[PET-MAD-S 1.6 (machine-learned potential)] orthorhombic GaAl₄P₃As₂ (space group Imm2): atomic volume = 21.4 A^3/atom
[DFT-PBE] (010) monoclinic SnGeSb₂Te₅ surface (space group Cm), 9.2 Å film: work function φ = 4.68 eV
[PET-OMat-S (machine-learned potential)] tetragonal LiLaGa₆ (space group P4/mmm): atomic volume = 19.7 A^3/atom
[PBEsol+D3(BJ)] (112̄0) trigonal Ga₂NP surface (space group P3m1), 7.0 Å film: calculated smallest direct gap = 1.118 eV